{"compound": "amorphous HfO2 with 6.7×10¹⁴ OH/cm²", "system": "reaction [C7H8N]* + HfCl4 → Cl* + [C7H8N]HfCl3 at a full inhibitor layer of p-toluidine (bound by toluidine + OH* → C7H8N* + H2O; 4.2 per nm²), cell footprint 1.19 nm², gas pressure set to 10 Pa", "method": "transition-state theory on rev-vdW-DF2//r²SCAN+rVV10", "remark": "not checked against measurements; an unconfirmed saddle; one patch of a glass that a learned potential made; with estimated vibrations", "log₁₀ of the net reaction rate per surface site (s⁻¹) at 150 °C, side reactions ignored": -13.8, "log₁₀ of the net reaction rate per surface site (s⁻¹) at 250 °C, side reactions ignored": -11.5, "log₁₀ of the net reaction rate per surface site (s⁻¹) at 350 °C, side reactions ignored": -9.9}